Computed values

1. reaction Ru(PF3)5(g) + e⁻ → Ru(PF3)4(g) + PF3⁻(g): ωB97M-V//ωB97X-D3(BJ) (remark: not checked against measurements) thermodynamic threshold energy at 0 K 2.20 eV
2. amorphous In2O3, O atom (of a hydroxyl; neighbours In at 2.19 Å (which has 5 O), In at 2.31 Å (6 O), In at 2.47 Å (5 O); H at 0.974 Å; 0.97 Å from the defect) at interstitial H (charge +1; as a hydroxyl; nearest metals In at 2.6 Å, In at 2.7 Å, In at 3.1 Å, In at 3.3 Å and In at 3.4 Å): LAK ΔSCF on r²SCAN geometries (remark: a learned potential made the glass; includes a lasting rearrangement of the glass; without the cell's charged background, about 0.2 eV higher per unit of positive charge) O 1s core-level binding energy shift relative to the O average in the defect-free film 1.32 eV
3. SiH2Cl2 adsorbed on the W-precovered (18.5 nm⁻²), Si-terminated (112) surface of tetragonal WSi2, 1.24 nm² cell: r²SCAN+rVV10//rev-vdW-DF2 (remark: the same calculation in rev-vdW-DF2 missed its lab check on clean surfaces; the surface itself rearranges; an adsorbed state may be short-lived; it may split as it lands; the layer is metastable) adsorption energy ΔE_ads (exothermic negative) -4.27 eV
4. neutral complex [Ge(C9H6NO)(OH)3] in water, trigonal bipyramidal, singlet, ligand bound by 1 phenolic O and 1 ring N; ligand, in any protonation state: 8-hydroxyquinolinate: B3LYP-D4/C-PCM with no outer waters bond distance d(O–H) for the H with the most positive atomic charge 0.971 Å, ZPE 452.4 kJ/mol, coordination number of the Ge center 5
5. amorphous In-Ga oxide (In:Ga = 1:5), O atom (bonded to 1 In and 2 Ga; 2.85 Å from the defect) at an O vacancy (charge 0; the missing O was bonded to 1 In and 2 Ga; nearest metals Ga at 1.5 Å, In at 1.8 Å, Ga at 2.3 Å, Ga at 3.2 Å and Ga at 3.4 Å): r²SCAN (remark: such values missed their lab check; a learned potential made the glass) ¹⁷O QCC (C_Q) 6.01 MHz, quadrupole asymmetry parameter η 0.25
6. W(110), with half a layer of O in threefold hollows (2×1), band of the antisymmetric W-O stretch of O bonded to Si and three W (the lower in wavenumber of 2 such; one mode per cell) at the reacting site after the step SiMe3(NMe2) → SiMe3* + NMe2*, 1.1 nm² cell: r²SCAN+rVV10 (remark: the product may have lower forms) average bond length for the stretching mode 2.267 Å, longitudinal interatomic force constant (Cartesian IFC) of the bond 2.4 eV/Å², portion of the band attributable to the stated motion 67 %
7. gas-phase dissociation SbH2(NMe2)⁺ → SbH2 + NMe2⁺ (rearranged): ωB97M-V//ωB97X-D3(BJ) (remark: not checked against measurements) dissociation energy D_0 0.18 eV
8. post-reaction complex of the gas-phase protolysis RuHF4 + H2 → RuH2F3 + HF, quartet: ωB97X-D3(BJ) (ωB97X-V for some structures) S_rel (298 K, 1 bar, separated reactants as zero) -96.5 J/(mol K)
9. alpha-gallium nitride, O–Cd complex (O_N–Cd_Ga), charge 0, atom: O with 3 Ga at 1.95 to 1.97 Å and 1 Cd at 2.28 Å, part of the defect: r²SCAN ground-state Bader charge of O -1.31 e
10. α-cristobalite-type SiO2(101) with a surface fluorine concentration of 4.9 × 10¹⁸ atoms m⁻², C atom (bonded to H and 2 C; one of 3 alike) of intact adsorbed pyridine, coverage 0.61 per nm²: r²SCAN ΔSCF on r²SCAN+rVV10 geometries (remark: not checked against measurements) ΔEB(C 1s) vs. C bonded to H and 2 C in pyridine gas, averaged over 3 such atoms 0.89 eV, initial-state part of the C 1s shift (relative to C bonded to H and 2 C in gaseous pyridine, a mean over 3 such atoms) 1.56 eV, final-state (screening) part of the C 1s shift (relative to C bonded to H and 2 C in gaseous pyridine, a mean over 3 such atoms) -0.67 eV
11. amorphous indium gallium zinc oxide with an atomic ratio of In:Ga:Zn = 10:1:1, In atom (bonded to 5 O at 2.04 to 2.55 Å), defect-free, quenched sample 7: r²SCAN (remark: such values missed their lab check, which had only other elements; a learned potential made the glass) ¹¹⁵In quadrupolar coupling constant C_Q 304 MHz, quadrupole asymmetry parameter η 0.51
12. cleavage of the Si–C bond in SiF3-C(SiH3)3 (model cluster for SiC or SiCO) by aqueous F⁻, 3 further explicit waters, etchant at 1 mol/L, associative path: LC-ωPBE-D3(BJ)/SMD//B3LYP-D4 (remark: this method missed its lab check; no saddle was found, so a constrained structure stands in for it; in ωB97M-V/SMD it lies below a neighboring minimum, so is no barrier from that side) ΔG‡(TS1) vs. separated reactants (Si–F formation, 25 °C) 41.8 kJ/mol
13. acetic acid molecule adsorbed on the bare (110) surface of IrO2, coverage 0.83 per nm², reacted: split into C2H3O2 (on Ir) and H (on O), 1 O-H bond opened: r²SCAN+rVV10 (remark: this method missed its lab check; the thin slab distorts; other products may be lower) reactive adsorption energy from the gas (negative if exothermic) -3.93 eV
14. Si(110):H (1 H per top Si) + 1.6 HCl/nm², recoil ejection of SiHCl2 from the surface, kick along the outward normal to the group SiHCl2 as a whole, which has 1 Si-Si bond to the surface and whose Si lies 1.09 Å below the highest atom, 1.25 nm² cell at 0 K: RPBE on r²SCAN geometries (remark: the same calculation in r2SCAN missed its lab check on differences between elements' cohesive energies) energy required to fully detach neutral SiHCl2 without re-optimisation of either fragment 2.25 eV
15. wurtzite AlN (P63mc), Ni on Al's site, charge -1, 2 unpaired electrons, no free-carrier scattering, averaged over directions: PBEsol (partly with r²SCAN force constants) + T-matrix and Boltzmann transport (remark: the same calculation in r2SCAN missed its lab check on dopants that give free carriers; the defect's scattering is probably a little low; leaves out scattering by the defect's spin or reorientation; from a small supercell, whose images affect the defect strongly; sensitive to a small gap between the defect's levels) κph (T = 300 K, n_def = 1 × 10¹⁷ cm⁻³) 311 W/m·K, lattice thermal conductivity κL (300 K, 1e18 defects/cm³) 300 W/m·K, κ_lat(300 K) at a defect concentration of 1×10¹⁹ cm⁻³ 242 W/m·K, lattice contribution to the thermal conductivity at 300 K with 1 × 10²⁰ defects per cm³ 121 W/m·K, lattice thermal conductivity at 300 K for a defect concentration of 1 × 10²¹ cm⁻³ 38.4 W/m·K
16. amorphous indium gallium zinc oxide with an atomic ratio of In:Ga:Zn = 1:1:2, Zn atom (neighbours O at 1.91, 1.97, 1.98 and 2.06 Å; nearest metal Zn at 2.89 Å), defect-free, quenched sample 7: r²SCAN (remark: not checked against measurements; a learned potential made the glass) initial-state zinc 1s core-electron binding energy minus its mean value in the film without defects -0.31 eV
17. cubic Y2O3 (Ia-3), Ge on Y's site next to interstitial H, charge +1, spin 1/2, on the Y site with 6 O at a mean 2.28 Å, about C1 symmetry: PBEsol on HSE06 geometries (remark: this charge is never the stable one) total spin population on the Ge atoms 0.31 electrons, total spin population on the H atoms 0.15 electrons, total spin population on the O atoms 0.51 electrons, total spin population on the Y atoms 0.04 electrons
18. a-HfAl2O5, one H2 molecule, at one cell's bottleneck, in a ring of 3 Al, 2 Hf and 5 O atoms, centred 1.85 Å from the nearest atom of the undisturbed glass, closest contact H to O 1.79 Å: r²SCAN+rVV10 (remark: a learned potential made the glass; for the intact gas, which may also react with the glass) diffusion jump length λ 3.9 Å, max. net displacement of a matrix atom in the diffusion jump 0.2 Å, single-hop migration barrier from the shallower site (coarser settings) 1.12 eV, activation energy for that single hop out of the deeper well (coarser computational settings) 1.25 eV
19. hydrogenated amorphous silicon, with 10% H (modelled as H12Si108), reaction Si-Si + HCl → Si-Cl + H-Si of one molecule with one Si-Si bond, at one 2.43 Å bond picked for a low product, with the attacked Si bonded to 4 Si, and the leaving Si to 4 Si at angles of 62°, 91° and 119° to the bond: PBE0-D3(BJ) on r²SCAN+rVV10 geometries (remark: the same calculation in r2SCAN+rVV10 missed its lab check on reaction energies; a learned potential made the glass; some cells of the glass have a lower form; the molecule falls apart with no barrier) E(product) − E(empty glass) − E(free molecule) -1.94 eV
20. clean Cu2O(111) slab, surface Cu atom (bonded to 2 H and O, and to C of the adsorbate; 0.6 Å below the adsorbate-free surface's top heavy atom) beside reacted ZnEt2 (split into C2H5Zn (on Cu and O) and C2H5O (with O from the slab, with no bond to the surface)), coverage 0.81 per nm²: PBEsol ΔSCF on r²SCAN+rVV10 geometries (remark: its lab check passed, but had no case like this; another termination may be more stable; the surface is metastable, as it has a lower form; includes a rearrangement of the slab; its calibration, in a metal, may not carry over; other products may be lower; less sure for a transition metal in a compound) EB(Cu 2p3/2) (adsorbate-free surface E_vac = 0, calibrated to one experimental line) 937.92 eV
21. gas-phase dissociative ionization e⁻ + MgCp(SiH3) → Mg(SiH3)⁺ + Cp + 2 e⁻: r²SCAN-D4//ωB97X-D3(BJ) (remark: not checked against measurements) thermodynamic threshold energy at 0 K 10.11 eV
22. Zn2SnO4 (P4122) doped with W on 6.25% of the Sn sites (7.7×10²⁰ cm⁻³), periodic array of neutral dopants, at the undoped r2SCAN lattice, no spin-orbit coupling: LAK on r²SCAN geometries (remark: not checked against measurements; dopant states pin the Fermi level, so the carrier count is an estimate) centroid of the second-lowest majority-spin W d band in the conduction band, measured from the valence band maximum 3.25 eV, second-lowest majority-spin W d resonant band minimum in the conduction band relative to the VBM 3.14 eV, maximum energy of the second-lowest majority-spin W d level within the conduction band above the VBM 3.34 eV, electron occupancy of the next-to-lowest majority-spin W d level lying in the conduction band 2 %, W-projected weight of the second-lowest majority-spin W d level within the conduction band 71 %
23. the reaction H2* → 2 H* on Al/Ni-terminated NiAl(110) precovered with 8.5 CH3 per nm², 0.94 nm² cell: r²SCAN+rVV10//rev-vdW-DF2 (remark: not checked against measurements) reaction energy at infinite separation of the adsorbed species -0.51 eV
24. gas-phase ion-pair formation e⁻ + BMe2(acac) → BMe(acac)⁺ + CH3⁻ + e⁻, acac: acetylacetonato: PBE0-D3(BJ)//ωB97X-D3(BJ) (remark: not checked against measurements) thermodynamic threshold energy at 0 K 8.07 eV